DFT results

A (110) slab of tetragonal ordered Mg0.5Hg0.5Te [I-42d, No. 122] (d_slab = 11.4 Å) was studied in HISS, where its IP equals 6.1 eV.

Within r2SCAN, the (001) surface of scheelite-type BaMoO4 [I41/a] (6.3 Å film) is found to have an IP of 7.0 eV.

Within BEEF-vdW, a (100) slab of tetragonal LaOPZn [P4/nmm, No. 129] (d_slab = 8.0 Å) is found to have an IP of 4.1 eV.

A (010) slab of orthorhombic Al2AsInSb2 [Imm2, No. 44] (d_slab = 6.5 Å) was studied in WC, where its IP equals 4.9 eV.

A (001) slab of tetragonal Ge2Sn [I41/amd, No. 141] (9.0 Å thick hydrogen-passivated film) was studied in N12, where its IP equals 4.4 eV.

Within HSE06, a (100) slab of monoclinic Ag3CsSe2 [C2/m, No. 12] (d_slab = 22.8 Å) is found to have an IP of 4.2 eV.

Within HSE06, the (001) surface of LiScF4 [I41/a] (7.5 Å film) is found to have an IP of 10.8 eV.

Within LDA, a (110) slab of tetragonal Bi2MgNi2Zr [I-42d, No. 122] (d_slab = 8.7 Å) is found to have an IP of 4.2 eV.

A (110) slab of cubic PoSn [F-43m, No. 216] (d_slab = 5.1 Å) was studied in LDA, where its IP equals 4.8 eV.

A (001) slab of monoclinic Ca2O5W [C2, No. 5] (d_slab = 10.7 Å) was studied in PBEsol, where its IP equals 5.4 eV.

A (010) slab of orthorhombic Li2O [Pnma, No. 62] (d_slab = 4.6 Å) was studied in PBEsol+D3, where its IP equals 3.8 eV.

Within HSE12s, a two-dimensional (2D) nanosheet of I2PdSe6 is found to have an IP of 6.3 eV.

Within HSE06, a (100) slab of tetragonal Ga4GeSb2Te [I-42m, No. 121] (d_slab = 6.0 Å) is found to have an IP of 5.0 eV.

A (010) slab of monoclinic La2Se3 [P21/m, No. 11] (d_slab = 10.6 Å) was studied in HISS, where its IP equals 6.4 eV.

Within r2SCAN+rVV10, a two-dimensional (2D) nanosheet of triclinic Cl3HMn [P-1, No. 2] (1 layer thick) (remark: not the ground state) is found to have an IP of 6.5 eV.

Within r2SCAN+rVV10, a (010) slab of monoclinic GeSi2 [P21/m, No. 11] (7.8 Å thick hydrogen-passivated film) is found to have an IP of 4.8 eV.

A (100) slab of orthorhombic ordered Cd0.2Hg0.8S0.2Te0.8 [Imm2, No. 44] (d_slab = 9.0 Å) was studied in r2SCAN, where its IP equals 5.3 eV.

A (001) slab of triclinic NaO4S [P-1, No. 2] (d_slab = 11.5 Å) was studied in HISS, where its IP equals 9.4 eV.

The (100) surface of Rb2PdN2O4Cl2 [Cmce] (7.6 Å film) was studied in TASK, where its IP equals 5.1 eV.

A (110) film of La3CuO6 (about 10 Å thick (on the ordered crystal's own axes), with S for the outermost O) was studied in r2SCAN, where its IP equals 5.9 eV.

A two-dimensional (2D) nanosheet of I6Mg2Sr was studied in HSE06, where its IP equals 7.2 eV.

Within r2SCAN+rVV10, a (110) slab of cubic CrCs2F6 [Fm-3m, No. 225] (d_slab = 6.3 Å) is found to have an IP of 6.4 eV.

Within HSE06, a (100) film of AgBS2 (about 13 Å thick (on the ordered crystal's own axes), with Se for the outermost S) is found to have an IP of 6.2 eV.

A two-dimensional (2D) nanosheet of monoclinic Se4SnZr [P21/m, No. 11] (2L) was studied in HSE12s, where its IP equals 6.5 eV.